alpha-quartz silicon(IV) oxide [P3₂21], (Hᵢ–As_Si) defect complex, total magnetization (μB): 0 for q = +2, 1 for q = +1
functional: DFT (r2SCAN)
remark: it has rearranged away from the named sites; one charge is never the lowest (negative U); the pair isn't bound at some charges; one vibration describes it poorly; such barriers missed their lab check, and real ones can be far lower
electron capture barrier E_b (classical, CCD, initial charge state q = +2): 1.91 eV
electron capture barrier from Marcus theory (initial charge state +2): 0.28 eV
classical hole-capture energy barrier from the crossing of the configuration-coordinate curves, initial charge +1: 0.59 eV
activation barrier for capture of a hole at charge +1, Marcus model: 0.10 eV

baddeleyite-type hafnium(IV) oxide, point defect Cᵢ, total magnetization (μB): 0 for q = 0, 1 for q = -1, metastable minimum for q = -1
functional: DD-r²SCAN
remark: a lower electronic state was found; one charge is never the lowest (negative U); the host also self-traps holes; such barriers missed their lab check, and real ones can be far lower
classical hole-capture energy barrier from the crossing of the configuration-coordinate curves, initial charge -1: 1.52 eV
activation barrier for capture of a hole at charge -1, Marcus model: 1.14 eV

β-trisilicon tetranitride, (Oᵢ–Hᵢ) defect complex, total magnetization (μB): 0 for q = +1, 1 for q = 0
functional: DD-r²SCAN
remark: one charge is never the lowest (negative U); such barriers missed their lab check, and real ones can be far lower
classical hole-capture energy barrier from the crossing of the configuration-coordinate curves, initial charge 0: 0.26 eV

Si (elemental silicon), point defect Hfᵢ, total magnetization (μB): 3 for q = +1, 2 for q = 0
functional: HISS
remark: the spin is unsure; from an extrapolated curve; such barriers missed their lab check, and real ones can be far lower
electron capture barrier E_b (classical, CCD, initial charge state q = +1): 0.18 eV

monoclinic gallium sesquioxide, point defect Te_O, O site, CN = 3 (Ga), d_avg = 1.91 Å, M = 0 μB (q = +6), 1 μB (q = +5), metastable at q = +6
functional: HISS
remark: it has rearranged away from the named sites; the same atoms are lower as another defect; one charge is never the lowest (negative U); an unsure charge correction; from an extrapolated curve; such barriers missed their lab check, and real ones can be far lower
electron capture barrier E_b (classical, CCD, initial charge state q = +6): 0.54 eV

Ge (germanium), point defect V_Ge, total magnetization (μB): 2 for q = -2, 1 for q = -3
functional: hybrid DFT (HSE06)
remark: the spin is unsure; from an extrapolated curve; such barriers missed their lab check, and real ones can be far lower
electron capture barrier E_b (classical, CCD, initial charge state q = -2): 0.03 eV

GaN (gallium mononitride), (V_Ga–B_Ga) defect complex, total magnetization (μB): 2 for q = +1, 3 for q = 0
functional: hybrid DFT (HSE06)
remark: the same atoms are lower as another defect; may be a broken-symmetry spin state; the spin is unsure; from an extrapolated curve; such barriers missed their lab check, and real ones can be far lower
classical hole-capture energy barrier from the crossing of the configuration-coordinate curves, initial charge 0: 0.02 eV

bixbyite In2O3 [Ia-3], Fe on In's site, on the In site with 6 O neighbours at a mean 2.19 Å, net spin 4 μB at charge +1 and 5 μB at charge 0
functional: HISS
remark: the host also self-traps holes; such barriers missed their lab check, and real ones can be far lower
classical hole-capture energy barrier from the crossing of the configuration-coordinate curves, initial charge 0: 0.00 eV
activation barrier for capture of a hole at charge 0, Marcus model: 0.01 eV

InGaZnO4 [P2/m], interstitial H next to interstitial O, with its cations ordered, net spin 0 μB at charge +1 and 1 μB at charge 0, in a metastable form at charge +1
functional: HISS
remark: a lower electronic state was found; one charge is never the lowest (negative U); one vibration describes it poorly; such barriers missed their lab check, and real ones can be far lower
classical hole-capture energy barrier from the crossing of the configuration-coordinate curves, initial charge 0: 0.34 eV

4H-carborundum [P6₃mc], (Hᵢ–P_Si) defect complex, Si k-site, spin moment 0 μB at q = +2, 1 μB at q = +1, not the ground-state structure at q = +1 but a metastable one
functional: hybrid DFT (HSE06)
remark: one charge is never the lowest (negative U); it has rearranged away from the named sites; the pair isn't bound at some charges; one vibration describes it poorly; from an extrapolated curve; such barriers missed their lab check, and real ones can be far lower
electron capture barrier E_b (classical, CCD, initial charge state q = +2): 0.00 eV
electron capture barrier from Marcus theory (initial charge state +2): 0.00 eV
activation barrier for capture of a hole at charge +1, Marcus model: 0.60 eV

α-aluminum(III) oxide [R3̄c], point defect Coᵢ, total magnetization (μB): 0 for q = +3, 1 for q = +2, metastable minimum for q = +2
functional: hybrid DFT (HSE06)
remark: such barriers missed their lab check, and real ones can be far lower
classical hole-capture energy barrier from the crossing of the configuration-coordinate curves, initial charge +2: 0.09 eV
activation barrier for capture of a hole at charge +2, Marcus model: 0.07 eV

wurtzite AlN [P63mc], interstitial H, net spin 0 μB at charge +1 and 1 μB at charge 0, in a metastable form at charge 0
functional: hybrid DFT (HSE06)
remark: one charge is never the lowest (negative U); such barriers missed their lab check, and real ones can be far lower
classical hole-capture energy barrier from the crossing of the configuration-coordinate curves, initial charge 0: 2.25 eV

zinc blende SiGe [F4̄3m], point defect Bᵢ, ordered alloy, total magnetic moment 0 μB for q = +1 and 1 μB for q = 0, metastable configuration for q = 0
functional: hybrid DFT (HSE06)
remark: one charge is never the lowest (negative U); from an extrapolated curve; such barriers missed their lab check, and real ones can be far lower
electron capture barrier E_b (classical, CCD, initial charge state q = +1): 0.01 eV
electron capture barrier from Marcus theory (initial charge state +1): 0.02 eV
activation barrier for capture of a hole at charge 0, Marcus model: 1.16 eV

diamond (carbon), point defect Ru_C, total magnetization (μB): 0 for q = 0, 1 for q = -1
functional: DD-r²SCAN
remark: from an extrapolated curve; such barriers missed their lab check, and real ones can be far lower
electron capture barrier E_b (classical, CCD, initial charge state q = 0): 0.07 eV

monoclinic zirconium(IV) oxide [P2₁/c], point defect Fᵢ, total magnetization (μB): 2 for q = +1, 1 for q = 0, metastable minimum for q = 0
functional: DD-r²SCAN
remark: the same atoms are lower as another defect; from an extrapolated curve; such barriers missed their lab check, and real ones can be far lower
electron capture barrier E_b (classical, CCD, initial charge state q = +1): 1.86 eV
electron capture barrier from Marcus theory (initial charge state +1): 2.00 eV

HfZrO4 [Pc], vacancy of Zr, net spin 0 μB at charge -2 and 1 μB at charge -3, in a metastable form at charge -2
functional: DFT (r2SCAN)
remark: a lower electronic state was found; one charge is never the lowest (negative U); the host also self-traps holes; such barriers missed their lab check, and real ones can be far lower
classical hole-capture energy barrier from the crossing of the configuration-coordinate curves, initial charge -3: 0.19 eV